DFT results

Calculations on Ca2Ni12Si7 (space group #174) with r²SCAN yield a bulk elastic modulus of 162 GPa.
With r²SCAN, we obtain for lautite (CuAsS) a maximum zone-center phonon frequency without the nonanalytic correction of 370 cm⁻¹.